Compound, Symmetry, Method, Result
orthorhombic ZnNi4O5, Immm, r2SCAN+U shifted to the HSE06 gap, index of refraction along a at a wavelength of 589 nm 2.22; refractive index for 589 nm light polarised parallel to the b-axis 2.24; refractive index at 589 nm for light polarized along c 2.23
triclinic Na2Cr2O7, P-1, r2SCAN shifted to the HSE06 gap, "RI at 589 nm (vibration direction 50° from a) 1.95; refractive index (589 nm, 40° from c) 2.06; RI at 589 nm (vibration direction 31° from b) 2.08"
rhombohedral Ca3Cr2(SeO3)6, R-3c, r2SCAN+U shifted to the HSE06 gap, index of refraction at 589 nm for light polarized perpendicular to the c-axis 1.95; refractive index at 589 nm for light polarized along c 1.83
monoclinic ZnFeVO4, C2/m, r2SCAN+U shifted to the HSE06 gap, "refractive index for 589 nm light polarised parallel to the b-axis 2.48; RI at 589 nm (vibration direction 14° from a) 2.66; refractive index (589 nm, 21° from c) 2.83"